Simulation summary

transition-state theory on r2SCAN+rVV10 predicts that the reaction Si-Si + CH3OH → Si-OCH3 + H-Si of one molecule with one Si-Si bond in a-Si:H supercell of composition H12Si108 (hydrogen atomic fraction 10%) (one site selected for a low TS, d(Si–Si) = 2.47 Å, neighbors: 4 Si (attacked atom), 4 Si (leaving atom), angles to the bond at the leaving atom = 102°, 104°, 135°) (remark: not checked against measurements; a learned potential made the glass; other bonds change too; may be several orders of magnitude too high; the highest of 3 saddles; includes the molecule's move from another atom, where it may react more easily; no tunnelling or back reaction) has a log10 of the rate constant in s⁻¹ from the pre-reaction complex at 25 °C of 0.1.
r2SCAN+rVV10 gives the reaction Si-O + CH3OH → Si-OCH3 + H-O of one molecule with one Si-O bond in HfSiO4 in the amorphous state (one typical bond, r = 1.62 Å, θ(Si–O–Si) = 133°, nearest neighbors of attacked Si: 4 O, of leaving O: 2 Si) (remark: this method missed its lab check on reaction energies; a learned potential made the glass; other bonds change too; the search is unsure in glasses with a metal) a Gibbs free energy of reaction at 25 °C with each gas at 1 bar of 1.36 eV, a Gibbs free energy of reaction at 400 °C with each gas at 1 bar of 2.11 eV and a Gibbs free energy of reaction at 900 °C with each gas at 1 bar of 3.04 eV.